Computed values

formula, symmetry, functional, energy of formation [eV/atom]
HfPd3Zn2, "P4/mmm, no. 123", r2SCAN meta-GGA, -0.61
RbNa2TeF, "P4/mmm, no. 123", r2SCAN meta-GGA, -1.77
Sc4Pt4Bi3Sb, "P-43m, no. 215", DFT (PBEsol), -1.02
CsClF, I4/mmm, r2SCAN meta-GGA, -2.01
BaAg5, F-43m, r2SCAN meta-GGA, -0.10
TaAgCu4, "F-43m, no. 216", HSE06 hybrid DFT, 0.17
Y2AlGaO4S2, "I4mm, no. 107", HSE06 hybrid DFT, -2.71
BaPt2BAs, "I4mm, no. 107", r2SCAN meta-GGA, -0.59